When B4 ZnO (+0.75% equibiaxial strain in (0001)) is calculated with GGA-PBE, the computed smallest direct gap is 0.723 eV. As measured, unstrained ZnO (wurtzite, P63mc) has a band gap of 3.37 eV.
When B2NAs [P-4m2] (P = 6 GPa) is calculated with B3LYP, the computed smallest direct gap is 1.531 eV.
When InAl2N3 [I-4m2] (-3% equibiaxial strain in (001)) is calculated with optB88-vdW, the computed smallest direct gap is 1.732 eV.
We ran GW (G0W0 from PBE) on zinc blende CdS [F-43m] (biaxially strained by -3.6% in the (001) plane, cell otherwise fixed) and found that its computed smallest direct gap is 2.075 eV. In the lab, unstrained CdS (sphalerite, F-43m) shows a band gap of 2.42 eV (298 K).